Relaxed structures from a DFT study of Zr substituting for Hf at the (-111) twin boundary in monoclinic HfO2

They can include metastable forms and reference structures, such as a clean host or a free molecule. Learned potentials proposed many of the starting structures, and made any amorphous part.

A periodic cell (119 Hf, 240 O and 1 Zr atoms), relaxed in r2SCAN:
360
Lattice="10.2331 -6.5272 0 9.9524 6.5272 0 3.0351 1.2752 31.4417" pbc="T T T"
O 1.623 0.715 0.052
O 8.351 0.714 0.052
O 15.079 0.715 0.051
O 9.993 -2.725 0.277
O 6.487 3.802 0.278
O 13.217 3.803 0.277
Hf 9.921 -4.934 0.534
O 6.242 -0.568 0.481
O 12.97 -0.568 0.479
Hf 6.416 1.593 0.535
Hf 13.145 1.593 0.534
O 9.466 5.959 0.48
Hf 8.249 -1.375 0.746
Hf 14.978 -1.375 0.745
Hf 11.474 5.152 0.746
Hf 11.766 -2.063 1.15
Hf 8.262 4.463 1.148
O 6.958 -2.934 1.244
O 13.687 -2.934 1.244
Hf 5.037 -2.063 1.151
O 10.183 3.593 1.245
Hf 3.238 1.551 1.26
Hf 9.966 1.551 1.259
Hf 16.695 1.551 1.259
O 3.45 -0.61 1.594
O 10.178 -0.61 1.594
O 16.908 -0.61 1.593
O 11.486 -4.083 1.845
O 7.982 2.444 1.843
O 14.71 2.445 1.844
O 8.705 -4.895 2.16
O 5.2 1.632 2.16
O 11.929 1.631 2.159
O 7.974 -0.927 2.806
O 14.702 -0.926 2.804
O 11.198 5.602 2.805
O 5.195 -1.758 3.19
O 11.924 -1.758 3.189
O 8.42 4.768 3.188
O 3.002 1.341 3.431
O 9.73 1.341 3.43
O 16.459 1.341 3.43
Hf 3.182 -0.845 3.72
Hf 9.909 -0.846 3.718
Hf 16.639 -0.846 3.717
O 9.753 -2.885 3.84
O 6.248 3.642 3.839
O 12.976 3.642 3.838
Hf 11.702 -3.803 3.991
Hf 8.197 2.724 3.989
Hf 14.926 2.724 3.99
Hf 8.46 -4.445 4.16
Hf 4.954 2.082 4.162
Hf 11.684 2.082 4.159
O 10.407 -5.331 4.334
O 6.901 1.196 4.333
O 13.63 1.195 4.333
Hf 6.714 -0.836 4.418
Hf 13.444 -0.838 4.414
Hf 9.94 5.69 4.415
O 6.946 -3.029 4.727
O 13.674 -3.029 4.728
O 10.17 3.498 4.726
O 4.723 0.057 4.927
O 11.451 0.056 4.926
O 18.181 0.056 4.923
O 8.638 -0.733 5.311
O 15.366 -0.736 5.308
O 11.862 5.791 5.311
O 11.495 -3.347 5.982
O 7.99 3.178 5.98
O 14.717 3.181 5.98
O 8.692 -4.168 6.349
O 11.915 2.357 6.348
O 5.185 2.359 6.351
O 6.466 -1.062 6.566
O 13.195 -1.063 6.564
O 9.691 5.465 6.564
Hf 6.705 -3.256 6.872
Hf 13.432 -3.256 6.877
Hf 9.93 3.272 6.872
O 3.009 1.235 6.988
O 9.739 1.237 6.992
O 16.466 1.236 6.983
Hf 4.954 0.346 7.13
Hf 11.687 0.344 7.119
Hf 18.417 0.346 7.121
Hf 1.712 -0.318 7.316
Hf 8.44 -0.316 7.315
Hf 15.169 -0.316 7.31
O 3.66 -1.21 7.447
O 10.388 -1.208 7.443
O 17.116 -1.208 7.441
Hf 10.2 -3.244 7.563
Hf 6.693 3.285 7.561
Hf 13.422 3.282 7.561
O 10.441 -5.436 7.872
O 6.93 1.091 7.871
O 13.66 1.09 7.869
O 8.213 -2.331 8.084
O 14.941 -2.33 8.085
O 11.437 4.194 8.083
O 12.138 -3.152 8.46
O 8.633 3.38 8.451
O 15.362 3.372 8.453
O 4.75 0.77 9.13
O 11.493 0.759 9.125
O 18.216 0.767 9.114
O 1.952 -0.032 9.509
O 8.677 -0.029 9.507
O 15.403 -0.03 9.501
O 9.954 -3.47 9.706
O 6.455 3.058 9.706
O 13.184 3.059 9.709
Hf 6.676 0.867 10.016
Hf 13.413 0.856 10.02
Hf 20.154 0.874 10.026
O 6.496 -1.166 10.093
O 13.225 -1.173 10.111
O 9.727 5.362 10.107
Hf 8.444 -2.054 10.271
Hf 15.171 -2.053 10.274
Hf 11.672 4.472 10.276
Hf 8.43 3.834 10.441
Hf 15.152 3.835 10.442
Hf 11.928 -2.718 10.461
O 13.887 -3.61 10.604
O 10.378 2.909 10.588
O 17.099 2.917 10.596
Hf 3.465 0.883 10.737
Hf 10.22 0.87 10.713
Hf 16.944 0.874 10.703
O 10.401 -1.315 11.002
O 17.129 -1.314 11.003
O 13.624 5.222 11.01
O 11.707 -4.737 11.249
O 8.207 1.785 11.24
O 14.931 1.784 11.243
O 5.423 0.954 11.629
O 12.163 0.952 11.639
O 18.862 0.954 11.604
O 8.197 -1.588 12.267
O 14.933 -1.572 12.268
O 11.439 4.893 12.276
O 12.139 -2.416 12.611
O 8.655 4.113 12.586
O 15.372 4.111 12.587
O 9.96 0.64 12.836
O 16.676 0.637 12.839
O 3.216 0.643 12.867
O 9.925 -3.559 13.159
Hf 10.162 -1.523 13.165
Hf 16.894 -1.523 13.173
O 6.461 2.967 13.181
O 13.176 2.963 13.201
Hf 13.394 5.013 13.177
Hf 8.379 2.089 13.275
Hf 15.094 2.091 13.278
Hf 11.865 -4.411 13.408
Hf 5.168 1.41 13.666
Hf 11.883 1.415 13.693
Hf 18.609 1.396 13.65
O 20.568 0.549 13.833
Hf 6.99 -1.563 13.892
Hf 13.707 -1.568 13.882
O 7.18 0.601 13.949
Hf 10.21 4.976 13.886
O 13.894 0.606 13.998
O 13.759 -3.731 14.09
O 10.147 2.745 14.168
O 16.861 2.758 14.154
O 5.07 -0.682 14.38
O 11.772 -0.696 14.411
O 18.488 -0.7 14.389
O 8.901 -1.304 14.734
O 12.12 5.244 14.744
O 15.609 -1.341 14.752
O 11.603 -3.758 15.471
O 18.764 2.22 15.524
O 5.334 2.222 15.552
O 12.05 2.248 15.563
O 8.071 3.275 15.796
O 14.799 3.294 15.782
O 6.958 -1.925 16.09
O 13.556 -1.932 16.075
O 10.172 4.621 16.085
O 3.531 0.366 16.217
O 10.238 0.416 16.208
O 16.97 0.368 16.224
Hf 13.632 -4.11 16.329
Hf 10.091 2.486 16.38
Hf 16.834 2.455 16.363
Hf 5.007 -1.114 16.538
Hf 18.442 -1.124 16.535
Hf 11.751 -0.948 16.586
Hf 8.427 -0.531 16.735
Zr 15.148 -0.524 16.736
Hf 11.649 6.015 16.753
O 6.452 0.33 16.944
O 19.894 0.335 16.946
Hf 10.161 -4.156 16.981
O 13.149 0.391 17.04
Hf 6.641 2.401 17.042
Hf 13.372 2.467 17.04
O 9.943 -1.959 17.253
O 16.589 -1.939 17.336
O 13.088 4.606 17.341
O 12.081 -4.989 17.602
O 8.554 1.518 17.572
O 15.279 1.536 17.558
O 18.079 2.545 17.946
O 4.606 2.542 17.963
O 11.325 2.583 17.976
O 12.08 -1.685 18.509
O 8.565 4.84 18.51
O 15.293 4.845 18.512
O 8.163 -0.862 18.857
O 14.865 -0.829 18.899
O 11.359 5.703 18.891
O 10.333 -3.916 19.169
O 6.834 2.611 19.196
O 13.558 2.623 19.197
Hf 10.125 -1.752 19.44
Hf 16.839 -1.725 19.469
O 3.59 0.322 19.531
O 10.328 0.315 19.487
O 17.045 0.323 19.509
Hf 13.334 4.81 19.478
Hf 11.851 -5.319 19.711
Hf 8.358 1.192 19.702
Hf 15.074 1.2 19.705
Hf 4.858 1.881 19.899
Hf 11.585 1.882 19.901
Hf 18.318 1.88 19.889
O 13.133 -3.778 20.12
Hf 6.624 -1.748 20.114
Hf 13.348 -1.744 20.125
O 9.621 2.741 20.113
O 16.358 2.745 20.092
Hf 9.84 4.784 20.119
O 6.389 0.43 20.423
O 13.105 0.443 20.436
O 19.835 0.443 20.435
O 8.602 -2.63 20.664
O 15.327 -2.626 20.673
O 11.816 3.905 20.674
O 11.398 -1.801 21.022
O 18.135 -1.795 21.03
O 14.637 4.724 21.031
O 8.57 0.703 21.688
O 15.293 0.717 21.69
O 11.787 7.236 21.699
O 4.638 1.569 22.069
O 11.36 1.575 22.067
O 18.089 1.573 22.065
O 6.857 -1.534 22.278
O 13.578 -1.531 22.282
O 10.074 4.996 22.284
Hf 6.621 0.653 22.581
Hf 13.345 0.659 22.586
Hf 20.074 0.656 22.587
O 10.317 -3.829 22.664
O 6.814 2.697 22.666
O 13.538 2.7 22.669
Hf 8.362 -2.938 22.849
Hf 15.09 -2.939 22.852
Hf 11.583 3.592 22.855
Hf 11.612 -2.284 23.015
Hf 8.108 4.242 23.019
Hf 14.839 4.242 23.02
O 9.659 -1.395 23.201
O 16.385 -1.393 23.197
O 12.883 5.134 23.201
Hf 3.124 0.649 23.282
Hf 9.853 0.648 23.281
Hf 16.581 0.65 23.28
O 13.122 -3.69 23.584
O 9.616 2.836 23.586
O 16.345 2.837 23.585
O 5.112 -0.269 23.797
O 11.836 -0.265 23.796
O 18.563 -0.266 23.798
O 7.906 0.591 24.17
O 14.634 0.592 24.171
O 21.361 0.594 24.175
O 15.295 -3.418 24.84
O 11.79 3.11 24.841
O 18.519 3.108 24.838
O 11.377 -2.593 25.195
O 7.871 3.934 25.198
O 14.6 3.933 25.199
O 3.362 0.868 25.432
O 10.089 0.867 25.432
O 16.817 0.868 25.431
Hf 13.356 -3.476 25.75
O 6.843 -1.439 25.764
O 13.57 -1.438 25.763
Hf 9.851 3.051 25.752
Hf 16.581 3.05 25.751
O 10.065 5.089 25.764
Hf 11.611 -0.573 25.968
Hf 18.339 -0.572 25.97
Hf 14.835 5.954 25.969
Hf 8.12 0.109 26.16
Hf 14.848 0.109 26.16
Hf 11.344 6.636 26.161
O 6.151 0.987 26.345
O 12.879 0.988 26.346
O 19.607 0.987 26.348
Hf 9.861 -3.492 26.406
Hf 6.356 3.035 26.408
Hf 13.085 3.036 26.408
O 9.636 -1.305 26.678
O 16.364 -1.304 26.679
O 12.86 5.223 26.68
O 11.834 -4.387 26.981
O 8.329 2.14 26.982
O 15.057 2.139 26.982
O 14.629 -3.538 27.359
O 11.124 2.989 27.361
O 17.853 2.989 27.359
O 11.858 -1.241 27.904
O 18.586 -1.242 27.904
O 15.082 5.286 27.904
O 7.907 -0.208 28.298
O 14.635 -0.208 28.299
O 11.131 6.319 28.299
O 10.101 -3.284 28.539
O 6.596 3.244 28.54
O 13.325 3.244 28.54
Hf 9.821 -1.099 28.84
Hf 16.549 -1.099 28.84
Hf 13.045 5.429 28.841
O 3.298 0.969 28.928
O 10.026 0.969 28.928
O 16.755 0.969 28.928
Hf 8.036 1.831 29.124
Hf 14.765 1.831 29.124
Hf 21.493 1.831 29.124
Hf 4.735 2.422 29.335
Hf 11.463 2.422 29.336
Hf 18.192 2.422 29.335
Hf 13.086 -1.143 29.502
Hf 9.582 5.384 29.502
Hf 16.311 5.384 29.501
O 6.206 0.93 29.654
O 12.934 0.93 29.654
O 19.663 0.93 29.654
O 13.012 -3.301 29.786
O 9.508 3.226 29.787
O 16.236 3.226 29.786
O 8.383 -1.949 30.095
O 15.111 -1.948 30.097
O 11.607 4.579 30.099
O 11.138 -0.94 30.327
O 17.866 -0.94 30.327
O 14.362 5.587 30.327
O 7.543 2.615 31.134
O 14.271 2.615 31.134
O 21 2.615 31.134

A periodic cell (120 Hf and 240 O atoms), relaxed in r2SCAN:
360
Lattice="10.2331 -6.5272 0 9.9524 6.5272 0 3.0351 1.2752 31.4417" pbc="T T T"
O 1.623 0.715 0.052
O 8.351 0.715 0.052
O 15.079 0.715 0.051
O 9.992 -2.724 0.278
O 6.487 3.803 0.278
O 13.217 3.803 0.277
Hf 9.921 -4.934 0.534
O 6.242 -0.568 0.48
O 12.97 -0.568 0.479
Hf 6.416 1.593 0.535
Hf 13.145 1.593 0.534
O 9.466 5.959 0.48
Hf 8.249 -1.375 0.746
Hf 14.978 -1.375 0.745
Hf 11.474 5.152 0.746
Hf 11.766 -2.063 1.149
Hf 8.262 4.464 1.147
O 6.959 -2.933 1.245
O 13.687 -2.933 1.244
Hf 5.038 -2.062 1.15
O 10.184 3.594 1.245
Hf 3.238 1.551 1.26
Hf 9.966 1.551 1.259
Hf 16.695 1.551 1.259
O 3.451 -0.609 1.594
O 10.179 -0.61 1.593
O 16.908 -0.609 1.592
O 11.487 -4.082 1.844
O 7.982 2.445 1.843
O 14.71 2.445 1.844
O 8.705 -4.895 2.16
O 5.2 1.632 2.16
O 11.929 1.631 2.159
O 7.974 -0.925 2.806
O 14.703 -0.925 2.804
O 11.199 5.603 2.805
O 5.195 -1.757 3.19
O 11.924 -1.757 3.188
O 8.42 4.769 3.188
O 3.002 1.342 3.431
O 9.731 1.342 3.43
O 16.459 1.342 3.43
Hf 3.183 -0.844 3.719
Hf 9.909 -0.845 3.718
Hf 16.64 -0.845 3.716
O 9.753 -2.884 3.84
O 6.248 3.643 3.838
O 12.977 3.643 3.837
Hf 11.703 -3.802 3.991
Hf 8.197 2.725 3.989
Hf 14.926 2.725 3.99
Hf 8.46 -4.444 4.16
Hf 4.955 2.083 4.162
Hf 11.684 2.083 4.158
O 10.407 -5.33 4.334
O 6.901 1.197 4.333
O 13.63 1.196 4.333
Hf 6.715 -0.835 4.417
Hf 13.445 -0.837 4.414
Hf 9.94 5.691 4.414
O 6.946 -3.028 4.726
O 13.674 -3.028 4.727
O 10.17 3.499 4.726
O 4.723 0.058 4.927
O 11.452 0.057 4.925
O 18.181 0.057 4.922
O 8.638 -0.732 5.311
O 15.367 -0.734 5.308
O 11.863 5.793 5.311
O 11.496 -3.346 5.982
O 7.99 3.18 5.98
O 14.718 3.183 5.979
O 8.693 -4.167 6.349
O 11.915 2.359 6.348
O 5.186 2.361 6.351
O 6.467 -1.06 6.566
O 13.196 -1.062 6.564
O 9.691 5.466 6.564
Hf 6.706 -3.254 6.872
Hf 13.432 -3.254 6.878
Hf 9.93 3.273 6.872
O 3.01 1.237 6.988
O 9.739 1.238 6.992
O 16.467 1.238 6.983
Hf 4.955 0.348 7.13
Hf 11.687 0.345 7.119
Hf 18.417 0.347 7.121
Hf 1.712 -0.316 7.316
Hf 8.44 -0.315 7.315
Hf 15.17 -0.315 7.31
O 3.661 -1.208 7.447
O 10.388 -1.207 7.442
O 17.117 -1.206 7.441
Hf 10.2 -3.242 7.564
Hf 6.694 3.287 7.561
Hf 13.422 3.284 7.561
O 10.442 -5.434 7.872
O 6.93 1.093 7.871
O 13.661 1.092 7.869
O 8.213 -2.329 8.084
O 14.941 -2.328 8.085
O 11.437 4.196 8.083
O 12.139 -3.15 8.46
O 8.634 3.382 8.451
O 15.362 3.374 8.452
O 4.751 0.771 9.131
O 11.493 0.761 9.124
O 18.218 0.768 9.115
O 1.952 -0.03 9.509
O 8.677 -0.027 9.507
O 15.404 -0.029 9.502
O 9.955 -3.469 9.707
O 6.456 3.06 9.706
O 13.184 3.061 9.708
Hf 6.676 0.869 10.017
Hf 13.413 0.858 10.019
Hf 20.155 0.876 10.027
O 6.496 -1.164 10.094
O 13.226 -1.17 10.113
O 9.727 5.364 10.107
Hf 8.444 -2.053 10.272
Hf 15.172 -2.051 10.275
Hf 11.672 4.474 10.276
Hf 8.43 3.836 10.442
Hf 15.153 3.837 10.442
Hf 11.929 -2.716 10.462
O 13.888 -3.609 10.603
O 10.377 2.911 10.589
O 17.1 2.918 10.595
Hf 3.466 0.885 10.738
Hf 10.22 0.873 10.713
Hf 16.945 0.876 10.703
O 10.402 -1.314 11.001
O 17.129 -1.312 11.005
O 13.625 5.224 11.01
O 8.208 1.787 11.24
O 14.932 1.786 11.242
O 11.708 -4.735 11.252
O 5.424 0.957 11.629
O 12.161 0.956 11.636
O 18.864 0.955 11.605
O 8.199 -1.589 12.267
O 14.934 -1.576 12.272
O 11.438 4.897 12.276
O 12.141 -2.414 12.611
O 8.654 4.115 12.587
O 15.373 4.112 12.586
O 9.961 0.641 12.837
O 16.676 0.639 12.838
O 3.217 0.645 12.868
O 9.926 -3.558 13.161
Hf 10.164 -1.522 13.165
Hf 16.892 -1.521 13.176
O 6.46 2.97 13.186
O 13.176 2.966 13.199
Hf 13.394 5.015 13.176
Hf 8.379 2.091 13.275
Hf 15.095 2.092 13.277
Hf 11.865 -4.407 13.408
Hf 5.169 1.41 13.668
Hf 11.885 1.416 13.691
Hf 18.61 1.397 13.651
O 20.572 0.553 13.842
Hf 6.991 -1.564 13.893
Hf 13.711 -1.566 13.888
O 7.18 0.601 13.947
Hf 10.21 4.976 13.888
O 13.889 0.607 13.981
O 13.757 -3.731 14.094
O 10.146 2.746 14.167
O 16.863 2.757 14.153
O 5.07 -0.683 14.38
O 11.775 -0.699 14.413
O 18.489 -0.698 14.39
O 8.902 -1.303 14.735
O 12.12 5.242 14.743
O 15.608 -1.323 14.759
O 11.603 -3.73 15.48
O 18.763 2.217 15.526
O 5.335 2.222 15.552
O 12.05 2.248 15.56
O 8.07 3.275 15.797
O 14.801 3.287 15.783
O 6.959 -1.927 16.09
O 13.578 -1.933 16.087
O 10.172 4.619 16.086
O 3.531 0.364 16.217
O 10.243 0.411 16.213
O 16.966 0.363 16.232
Hf 13.633 -4.11 16.332
Hf 16.833 2.447 16.364
Hf 10.092 2.483 16.379
Hf 5.007 -1.117 16.539
Hf 18.44 -1.123 16.535
Hf 11.753 -0.96 16.581
Hf 8.428 -0.533 16.736
Hf 15.15 -0.532 16.744
Hf 11.65 6.012 16.753
O 6.452 0.328 16.943
O 19.894 0.333 16.946
Hf 10.16 -4.156 16.982
O 13.16 0.381 17.017
Hf 6.641 2.399 17.043
Hf 13.373 2.457 17.038
O 9.939 -1.961 17.256
O 16.579 -1.94 17.333
O 13.089 4.602 17.34
O 12.08 -4.992 17.599
O 8.554 1.516 17.571
O 15.277 1.521 17.557
O 18.077 2.543 17.947
O 4.607 2.536 17.965
O 11.328 2.575 17.974
O 12.079 -1.684 18.508
O 8.561 4.837 18.509
O 15.293 4.843 18.512
O 8.161 -0.862 18.859
O 14.862 -0.832 18.885
O 11.358 5.7 18.89
O 10.333 -3.918 19.169
O 6.834 2.61 19.197
O 13.559 2.619 19.195
Hf 10.124 -1.753 19.44
Hf 16.838 -1.728 19.467
O 3.589 0.32 19.531
O 10.326 0.313 19.491
O 17.043 0.319 19.512
Hf 13.334 4.806 19.476
Hf 11.85 -5.322 19.71
Hf 8.357 1.19 19.702
Hf 15.074 1.198 19.703
Hf 4.857 1.879 19.9
Hf 11.584 1.88 19.901
Hf 18.317 1.878 19.889
O 13.132 -3.78 20.117
Hf 6.623 -1.75 20.114
Hf 13.347 -1.746 20.123
O 9.621 2.74 20.11
O 16.357 2.743 20.091
Hf 9.838 4.782 20.118
O 6.388 0.429 20.423
O 13.105 0.44 20.434
O 19.834 0.441 20.434
O 8.601 -2.633 20.663
O 15.325 -2.626 20.671
O 11.816 3.902 20.673
O 11.399 -1.804 21.021
O 18.134 -1.798 21.03
O 14.636 4.721 21.03
O 8.569 0.704 21.688
O 15.292 0.715 21.689
O 11.786 7.236 21.698
O 4.637 1.569 22.069
O 11.359 1.573 22.067
O 18.088 1.572 22.065
O 6.856 -1.535 22.278
O 13.578 -1.532 22.281
O 10.074 4.995 22.282
Hf 6.62 0.652 22.582
Hf 13.345 0.658 22.585
Hf 20.073 0.655 22.586
O 10.316 -3.83 22.665
O 6.813 2.696 22.666
O 13.538 2.699 22.669
Hf 8.362 -2.94 22.849
Hf 15.089 -2.939 22.852
Hf 11.583 3.591 22.854
Hf 11.611 -2.286 23.014
Hf 8.107 4.241 23.018
Hf 14.838 4.241 23.019
O 9.658 -1.395 23.199
O 16.384 -1.394 23.197
O 12.882 5.133 23.2
Hf 3.123 0.648 23.282
Hf 9.852 0.647 23.281
Hf 16.58 0.648 23.28
O 13.121 -3.691 23.584
O 9.615 2.836 23.586
O 16.344 2.836 23.585
O 5.11 -0.27 23.796
O 11.835 -0.266 23.796
O 18.563 -0.267 23.798
O 7.905 0.59 24.17
O 14.633 0.591 24.171
O 21.361 0.593 24.175
O 15.294 -3.418 24.84
O 11.789 3.109 24.841
O 18.518 3.108 24.838
O 11.376 -2.594 25.195
O 7.87 3.933 25.198
O 14.6 3.933 25.199
O 3.361 0.867 25.431
O 10.088 0.867 25.432
O 16.817 0.867 25.431
Hf 13.355 -3.477 25.75
O 6.842 -1.439 25.764
O 13.57 -1.439 25.763
Hf 16.58 3.05 25.751
Hf 9.851 3.051 25.752
O 10.065 5.088 25.764
Hf 11.61 -0.574 25.968
Hf 18.338 -0.573 25.969
Hf 14.835 5.954 25.969
Hf 8.119 0.109 26.16
Hf 14.847 0.109 26.16
Hf 11.343 6.636 26.161
O 6.15 0.987 26.345
O 12.878 0.987 26.345
O 19.606 0.987 26.348
Hf 9.86 -3.492 26.406
Hf 6.355 3.035 26.408
Hf 13.084 3.035 26.408
O 9.635 -1.305 26.678
O 16.363 -1.305 26.679
O 12.859 5.222 26.68
O 11.833 -4.388 26.981
O 8.328 2.139 26.982
O 15.057 2.139 26.982
O 14.628 -3.538 27.36
O 11.123 2.989 27.361
O 17.852 2.989 27.359
O 11.857 -1.241 27.904
O 18.585 -1.242 27.904
O 15.081 5.286 27.904
O 7.907 -0.208 28.298
O 14.635 -0.209 28.299
O 11.131 6.318 28.3
O 10.1 -3.284 28.539
O 6.595 3.244 28.54
O 13.324 3.244 28.541
Hf 9.821 -1.099 28.84
Hf 16.548 -1.098 28.84
Hf 13.044 5.429 28.841
O 3.298 0.969 28.928
O 10.026 0.969 28.928
O 16.755 0.969 28.928
Hf 8.036 1.831 29.124
Hf 14.765 1.831 29.124
Hf 21.493 1.831 29.124
Hf 4.734 2.422 29.335
Hf 11.463 2.422 29.336
Hf 18.192 2.422 29.335
Hf 13.086 -1.143 29.502
Hf 9.581 5.385 29.502
Hf 16.31 5.385 29.501
O 6.206 0.93 29.654
O 12.934 0.93 29.654
O 19.663 0.93 29.654
O 13.012 -3.301 29.786
O 9.508 3.227 29.787
O 16.236 3.226 29.786
O 8.383 -1.949 30.097
O 15.111 -1.948 30.098
O 11.607 4.58 30.1
O 11.138 -0.94 30.327
O 17.866 -0.94 30.327
O 14.362 5.587 30.327
O 7.543 2.616 31.134
O 14.271 2.616 31.134
O 21 2.616 31.134
